Calculated properties

| Crystal | Space group | Case | Functional | Remark | Result |
|---|---|---|---|---|---|
| adsorbed Cr monomer at a type-B step (triangular microfacet) on Hf(0001) | - | - | transition-state theory on PBEsol | the same calculation in r2SCAN+rVV10 missed its lab check on barriers; the prefactor is assumed, and may be tenfold off | rate per path of descending the step by exchange (25 °C) 21000 s⁻¹; rate per path of descending the step by exchange (100 °C) 820000 s⁻¹; rate per path of descending the step by exchange (250 °C) 5.4e+07 s⁻¹; rate per path of descending the step by exchange (400 °C) 5.5e+08 s⁻¹ |
| monoclinic HfO$_{2}$ | P2$_{1}$/c | $\mathrm{O_{i}}$–$\mathrm{H_{i}}$ center, N↑ − N↓ equivalent to 1 μB at q = +2 and 0 μB at q = +1, higher-lying local minimum at q = +1 | HSE06 | the pair isn't bound at some charges; one vibration describes it poorly; one charge is only metastable; from an extrapolated curve; such values missed their lab check | Huang Rhys factor (charge +2, from the geometry of charge +1) 51 |
| gaseous SeMe(tBu) | - | name: (tert-butyl)(methyl)selenium | ωB97M-V without VV10//ωB97X-D3(BJ) | not checked against measurements | mean static electronic polarizability 13.9 Å³ |
| hydroxylated anatase TiO$_{2}$ (001) facet with 4.7 singly coordinated OH groups per nm² | - | O atom (in C6H18N3O3Ti; bonded to H and O; donating an H bond to O) of the adsorbed product of the step O-Ti(NMe2)3* + O3 → O-Ti(NMe2)2(NMeCH2-OOOH)* (earlier: Ti(NMe2)4 binds at O-H and loses NMe2 as HNMe2), surface coverage 0.78 nm⁻² | PBEsol ΔSCF on r2SCAN+rVV10 geometries | not checked against measurements; the real surface's full reconstruction is left out; the product may have lower forms; less sure, as electrons probably drifted into a level that the hole pulls down | core-level O 1s binding-energy shift (relative to O bonded to O in gaseous O3) -2.82 eV |
| polar orthorhombic HfO$_{2}$ (space group 29) with cation-site La at 6.25% and compensating O vacancies on 1.56% of the O sublattice | - | Hf$_{30}$La$_{2}$O$_{63}$ SQS (one configuration), (001) film strained biaxially by +1%, collective polarization reversal, anions crossing the cation planes, Pbcm-mediated | r2SCAN+rVV10 | - | mean travel of the anions relative to the cations 0.709 Å; effective charge of an anion over its travel -2.07 e |
| cubic ZnS (F-43m) doped with Cl on 6.25% of the S sites (1.6×10²¹ cm⁻³) | - | periodic dopants in the neutral charge state, lattice vectors of the r2SCAN-relaxed undoped host, spin-orbit effects omitted | TASK on r2SCAN geometries | the same calculation in HSE06 missed its lab check | rise of the absorption edge (undoped host with as many electrons in rigid bands) 1.102 eV; optical effective mass (undoped host with as many electrons in rigid bands) 0.498 m_e; unscreened plasma energy (undoped host with as many electrons in rigid bands) 2.10 eV |
| GaAs | - | $\mathrm{Si_{Ga}}$–$\mathrm{N_{As}}$ center, ground-state configuration in each charge state | HSE06 | a charge isn't stable at this strain | change in formation energy at +2% biaxial strain in the (001) plane in the most favourable orientation (charge -1, Fermi level at the valence band top) 53 meV |
| the reaction Co(CH3CH(CH3)NCHCNCH(CH3)CH3)* → Co* + CH3CH(CH3)NCHCNCH(CH3)CH3* on Co/Si-terminated CoSi2(110) | - | - | rev-vdW-DF2 | this method missed its lab check; an earlier saddle may be higher | activation barrier from the adsorbed reactant 0.23 eV |